First-principles data

* hafnon (HfSiO<sub>4</sub>), Cu<sub>Hf</sub> center, charge +1, spin 2, about C1 symmetry, nucleus: Hf with 8 O at 2.07 to 2.28 Å, 3.88 Å from the atom with the most spin: r2SCAN on HSE06 geometries (remark: a lower, rearranged state exists) net spin within the atom's Voronoi cell -0.010 electrons
* free-standing (100) slab of antipolar orthorhombic (Pbca) Hf<sub>0.5</sub>Zr<sub>0.5</sub>O<sub>2</sub> with 6 cation layers, indexed with a = 10.0 Å, b = 5.2 Å, c = 5.1 Å, alternating Hf/Zr layers, coverage of 2 NH<sub>3</sub> per 27 Å² surface cell on each side: r2SCAN+rVV10 (remark: not checked against measurements) mean NH<sub>3</sub>–cation bond distance for surface NH<sub>3</sub> with 1 cation neighbour 2.35 angstrom, average Bader charge of surface NH<sub>3</sub> bonded to 1 cation 0.04 e, mean surface M–(μ_2-O) bond distance 2.05 angstrom, mean Bader charge q<sub>B</sub> of μ_2-O at the surface -1.30 e, mean surface M–(μ_4-O) bond distance 2.21 angstrom, mean Bader charge q<sub>B</sub> of μ_4-O at the surface -1.35 e
* third transition state in the aqueous cleavage of the Si-C bond of Si(OH)2F-CH3 (a cluster model of a low-k organosilicate) by two HF, 3 further explicit waters, etchant at 1 mol/L, its parts already together, associative path; at this point: Si-C breaks and H transfer: B3LYP-D4/C-PCM distance between the central Si and the leaving C 2.122 angstrom, absolute value of the imaginary frequency 1478 cm^-1
* zincblende BN, Cr<sub>B</sub> center, charge 0, spin 3/2, about C2v symmetry, nucleus: N with 3 B at 1.53 Å and 1 Cr at 1.82 Å, 1.82 Å from the atom with the most spin, mean of 2 alike: r2SCAN on HSE06 geometries (remark: in a test radical the isotropic part was over 25% off the all-electron value) ¹⁴N Fermi contact hyperfine constant -2.78 MHz, axial part b of the ¹⁴N hyperfine interaction (A∥ = a<sub>iso</sub> + 2b) -0.59 MHz
* Ga1 N1, Au<sub>Ga</sub> center, charge -1, spin 1/2, about C3v symmetry, nucleus: Ga with 4 N at 1.95 to 1.96 Å, 5.19 Å from the atom with the most spin: PBEsol on HSE06 geometries (remark: the isotropic part lacks core polarization) isotropic hyperfine parameter a(⁶⁹Ga) -5.69 MHz, anisotropic part (A∥ − a<sub>iso</sub>)/2 of the ⁶⁹Ga hyperfine interaction 0.34 MHz
* adsorbate-free Ta(110) surface, ordered monolayer of the alkyne C8H6 (R-C≡CH → RCC* + ½ H2, R = phenyl), 5.21 molecules per square nanometre, with 2 in the computational cell: rev-vdW-DF2 (remark: this kind of calculation missed its lab check; such tilts were far too large) average tail tilt angle from the surface normal 9.5 deg
* m-ZrO<sub>2</sub>, C<sub>i</sub> center, μ<sub>tot</sub>(q = +4) = 0 μB, μ<sub>tot</sub>(q = +3) = 1 μB, q = +3 in a metastable atomic configuration: HISS (remark: one charge is never the lowest (negative U); such values missed their lab check) lattice relaxation energy in charge state +4, starting from the relaxed structure of charge state +3 2.27 eV, S<sub>HR</sub> in charge state +4, from the geometry of charge state +3 40, effective vibrational quantum ħΩ at charge +4 along the generalized coordinate Q between charge states +4 and +3 54 meV, lattice relaxation energy in charge state +3, starting from the relaxed structure of charge state +4 1.73 eV, S<sub>HR</sub> in charge state +3, from the geometry of charge state +4 29, effective vibrational quantum ħΩ at charge +3 along the generalized coordinate Q between charge states +4 and +3 56 meV
* aqueous cleavage of the Si-N bond of Si(OSi(OH)3)(OH)2-NHSiH3 (a cluster model of nitride with silica on it) by H3PO4 with H3O⁺, extra explicit H2O: 3, etchant: 1 mol/L, preassociated, mechanism: associative: ωB97M-V/SMD//B3LYP-D4 (remark: this method missed its lab check; ωB97M-V's Si-N barriers are far below those from measured etch rates) in vacuo electronic energy contribution to the free energy of activation at 25 °C -123.4 kJ/mol, solvation contribution to the Gibbs free energy of activation (implicit solvent, 25 °C) 48.7 kJ/mol, ΔZPE‡ at 25 °C 30.8 kJ/mol, ΔH‡_thermal (25 °C, excl. ZPE) -9.1 kJ/mol, −TΔ‡S (25 °C) 79.1 kJ/mol
* cubic Cu in Fm-3m, atomic Si_ads on the (111) face, vicinal (332) face without reconstruction, 11.7 Å terraces separated by close-packed B ledges (triangular microfacets), one Si per 7.6 Å of ledge, occupying an hcp hollow at the centre of the terrace and bonding to 3 terrace Cu: GGA-PBEsol (remark: not checked against measurements) ΔE vs. lowest-energy terrace site 0.04 eV
* amorphous In-Ga-Zn oxide (In:Ga:Zn = 1:1:4), O atom (bonded to 1 In and 3 Zn; 2.95 Å from the defect) at an O vacancy holding one H (charge -1; as H on metal; the missing O was bonded to 1 In and 3 Zn; nearest metals Zn at 1.7 Å, Zn at 1.9 Å, Zn at 2.0 Å, In at 2.4 Å and Zn at 3.6 Å): LAK on r2SCAN geometries (remark: such values missed their lab check; a learned potential made the glass; it may ionize in a larger cell; metals trap two of the electrons, and in HSE06 such forms are almost never as stable as charge +1; includes a lasting rearrangement of the glass; the sign means little, as η is near 1) ¹⁷O quadrupole coupling constant (C_Q) -1.69 MHz
* Si–H oxidation in Si(SiH<sub>3</sub>)<sub>2</sub>F–H (Si model cluster) by ClO⁻(aq), microsolvated by 3 additional H2O, c(etchant) = 1 mol/L, oxidation in multiple steps: PBE0-D3(BJ)/SMD//B3LYP-D4 (remark: this method missed its lab check) ΔG of the reactant complex vs. separated reactants (25 °C) 24.2 kJ/mol, G<sub>rel</sub> of the intermediate (adduct, 25 °C, separated reactants as reference) 2.4 kJ/mol, ΔG of TS2 relative to the separated reactants (H–O formation, Si–H and O–Cl cleavage, 25 °C) 39.6 kJ/mol, relative free energy of the product complex (PC) at 25 °C, with the sum of the isolated reactants set to zero -389.5 kJ/mol
* CCH<sub>2</sub>CHCCCHCHC* → CH<sub>2</sub>CHCCCHCHC* + C* on Ir(100): harmonic transition-state theory on RPBE//rev-vdW-DF2 log10(k<sub>f</sub>/s⁻¹) at 200 °C -4.5, log10(k<sub>f</sub>/s⁻¹) at 300 °C -1.4, log10(k<sub>f</sub>/s⁻¹) at 400 °C 0.8, log10 of the reverse rate constant in s⁻¹ at 300 °C, per site at unit coverages -5.2
* HCHO(ads) → CH<sub>2</sub>(ads) + O(ads) on MeCp-covered Ru(0001) (1.9 MeCp/nm²), periodic surface cell of 1.59 square nanometres: RPBE//rev-vdW-DF2 (remark: any barrier to entering the layer is left out) transition-state level on the energy profile, with the gas-phase reactant as zero 0.28 eV
* cubic Pt in Fm-3m, Be_Pt at the (111) CTB: PBEsol on r2SCAN geometries (remark: not checked against measurements) E<sub>seg</sub> at the site nearest the fault plane, negative for binding 0.037 eV, segregation energy at the lowest-energy site near the fault (negative = bound) -0.021 eV
* single H trapped at an O vacancy in amorphous In–Si–O with an In:Si cation ratio of 5:1, site-averaged: DD-PBE0 (remark: a learned potential made the glass; not checked against measurements) reaction energy per H atom for vacancy filling by H<sub>2</sub> gas (negative if favourable), vacancy charge 0 empty and +1 filled, E<sub>F</sub> at the conduction band minimum -0.33 eV, reaction energy per H atom for vacancy filling by H<sub>2</sub> gas (negative if favourable), vacancy charge +2 empty and +1 filled, E<sub>F</sub> at the conduction band minimum -0.51 eV
* amorphous In-Ga-Zn oxide (In:Ga:Zn = 3:2:1), O atom (bonded to 2 In and 1 Ga; to 2 In and 2 Ga without the defect; 3.67 Å from the defect) at interstitial H (charge +1; as a hydroxyl; nearest metals Ga at 2.3 Å, Zn at 2.5 Å, Ga at 2.7 Å, In at 2.7 Å and Ga at 3.0 Å): LAK on r2SCAN geometries (remark: such values missed their lab check; a learned potential made the glass) ¹⁷O quadrupole coupling constant (C_Q) 4.11 MHz
* Ga1 P1, nearest-neighbor N<sub>P</sub>–V<sub>Ga</sub> pair, charge -3, C3v symmetry, local vibrational mode: the highest of 2, 2-fold degenerate: r²SCAN vibrational frequency in the harmonic approximation 643 cm^-1, harmonic frequency calculated in the 64-atom host supercell with one k-point 645 cm^-1, harmonic LVM frequency (defect nitrogen as ¹⁵N instead of ¹⁴N) 623 cm^-1
* the third transition state in the aqueous cleavage of the Si-O bond of SiF3-OSiH3 (a cluster model of SiO2) by F⁻, 6 further explicit waters, etchant at 1 mol/L, associative path; at this point: H transfer: ωB97M-V/SMD//B3LYP-D4 Wiberg index of the scissile Si–O bond to the leaving group 0.53, partial charge on the central Si from IAO population analysis 1.95 e, IAO-derived partial atomic charge on the O being displaced -1.02 e
* gallium zinc oxide (amorphous, 5 Ga per 1 Zn), Ga atom (with a share of the trapped electrons; neighbours O at 1.92, 1.95, 2.00 and 2.01 Å; nearest metal Ga at 2.53 Å; 1.65 Å from the defect) at an O vacancy (charge 0; the missing O was bonded to 3 Ga; nearest metals Ga at 1.5 Å, Ga at 1.6 Å, Ga at 2.3 Å, Ga at 3.4 Å and Ga at 3.4 Å): HSE06 ΔSCF on r2SCAN geometries (remark: not checked against measurements; a learned potential made the glass) Ga 2p chemical shift in binding energy, referenced to the average of all Ga sites in the defect-free film -0.61 eV
* 4H-SiC, nearest-neighbor Ti<sub>Si</sub>–O<sub>i</sub> pair, global-minimum configuration found for each charge state: DD-r2SCAN (remark: not checked against measurements) relaxation volume at charge -2, Fermi level at the top of the valence band 15.0 Å^3, V<sub>rel</sub> (q = -2, E<sub>F</sub> = CBM) 14.0 Å^3, ∂E^f/∂ε<sub>biax</sub>, (001) plane, tensile ε > 0, q = -2, E<sub>F</sub> = VBM -345 meV/%, strain sensitivity of the defect formation energy under [100] uniaxial tensile stress, signed minimum over orientations (q = -2, Fermi level at VBM) -142 meV/%, max. dE_f/dε over orientations (uniaxial stress ∥ [100], tensile ε > 0, q = -2, E<sub>F</sub> = E<sub>VBM</sub>) -129 meV/%
* cassiterite (SnO<sub>2</sub>), nearest-neighbor Ga<sub>Sn</sub>–Nb<sub>Sn</sub> pair, global-minimum configuration found for each charge state: HSEsol (remark: the supercell may bias an open shell's anisotropy; not checked against measurements) ∂E^f/∂ε<sub>biax</sub>, (001) plane, tensile ε > 0, q = +1, E<sub>F</sub> = VBM 61 meV/%, ∂E<sub>form</sub>/∂ε for [100] uniaxial loading with free lateral relaxation, tensile strain positive, charge +1, Fermi energy at the VBM 12 meV/%
* alpha-Al<sub>2</sub>O<sub>3</sub>, Rh<sub>i</sub> center, charge +1, spin 1, about S6 symmetry, nucleus: Rh with 6 O at 2.15 Å and 2 Al at 2.24 Å, part of the defect and with the most spin: r2SCAN on HSE06 geometries net spin within the atom's Voronoi cell 1.482 electrons
* 3-atom Mo cluster on the bare IrO<sub>2</sub>(110) surface, energetically best mounded or standing shape: r2SCAN+rVV10 (remark: may include a change of the surface itself; the program warned about an electronic state; the thin slab distorts) min. d(Mo–Mo), intracluster 2.30 angstrom, shortest interatomic distance to O in the surface 1.94 angstrom, cluster charge by Bader (QTAIM) partitioning 2.02 e, total Hirshfeld spin moment of the cluster 2.1 μ_B, cluster–support adhesion energy, E<sub>adh</sub> (gas-phase cluster fixed in the adsorbed geometry as reference, positive for binding) 9.10 eV
* cubic Al in Fm-3m, substitutional-interstitial Cu-N pair (Cu on the Al site), 108 atoms in the defect-free supercell: RPBE on rescaled r2SCAN geometries (remark: not checked against measurements; may not be converged with the k-mesh; only an order of magnitude, with no vibrational entropy) log10 of the equilibrium association constant K = [XY]/([X][Y]) in dilute solution at 100 °C (pair and free-solute concentrations per host atom) 1.2, log10 of the equilibrium association constant K = [XY]/([X][Y]) in dilute solution at 400 °C (pair and free-solute concentrations per host atom) 1.1